DFT results

orthorhombic rubidium beryllium chromium telluride (RbBeCrTe3) (Cmcm) by r2SCAN+rVV10 => minimum Be–Te interatomic distance 2.44 Å, minimum Cr–Te interatomic distance 2.77 Å, minimum Rb–Te interatomic distance 3.65 Å
tetragonal intermetallic Sc5ZrPt4 (P4/mmm) by r2SCAN => unscreened free-carrier plasma energy ħω_p 5.21 eV, lowest bare plasma energy over all polarisations 2.98 eV, lowest plasmon energy ħω_pl 12.39 eV, Q_LSP (−ε′/ε″) at 633 nm 0.81, percentage of solar radiation absorbed by an opaque slab 35 %, daylight transmittance of a 10 nm film 44 %
tetragonal AuSb2O6 (P42/mnm) by r2SCAN => V_zz(Sb) -4.99 ×10²¹ V/m², η of the EFG at Sb 0.64, Sb NQCC (absolute value) 65.5 MHz, highest nuclear quadrupole resonance frequency of antimony 18.4 MHz
tetragonal barium palladium zinc arsenide (Ba2Pd4ZnAs3) (P-4m2) by r2SCAN => reflectance at 450 nm 31 %, reflectance at 550 nm 44 %, reflectance at 633 nm 61 %, reflectance at 650 nm 60 %
triclinic C9H9N3O6RbS2V (P-1) by r2SCAN+rVV10 => electron m* (∥ c) 13 m_e
Mg2Au2Sn (P4/mbm) by r2SCAN => maximum ρλ over the transport axes 13.1 ×10⁻¹⁶ Ω m²
Co2AuGe4 (R-3m) by r2SCAN => ε″ (interband, 0.5 eV) 61, ε″ (interband, 0.75 eV) 25, ε″ (interband, 1 eV) 19, ε″ (interband, 1.25 eV) 20, ε″ (interband, 1.5 eV) 20, ε″ (interband, 2 eV) 17
ZnNi2O4 (Cm) by r2SCAN+U => conduction-band effective mass 0.98 m_e
monoclinic intermetallic Ti3NbZn (C2/m) by r2SCAN => K_0 110 GPa
triclinic HgC12N6H8Cl2 (P-1) by r2SCAN+rVV10 => average QTAIM charge of Hg 0.97 e, average QTAIM charge of C 0.35 e, average QTAIM charge of N -0.82 e, average QTAIM charge of H 0.11 e, average QTAIM charge of Cl -0.56 e
O (P42/mnm) by r2SCAN+rVV10 => total magnetic moment per atom 0.0 μ_B/atom
trigonal rubidium lithium rhodium chloride (Rb2LiRhCl6) (P-3m1) by r2SCAN+rVV10 => number of electrons in occupied 4p states per Rb atom 6.0, barycentre of the filled part of the Rb 4p band referenced to the valence band edge E_v -9.45 eV, number of electrons in occupied 4d states per Rh atom 7.6, barycentre of the filled part of the Rh 4d band referenced to the valence band edge E_v -2.06 eV, number of electrons in occupied 3p states per Cl atom 5.5, barycentre of the filled part of the Cl 3p band referenced to the valence band edge E_v -2.46 eV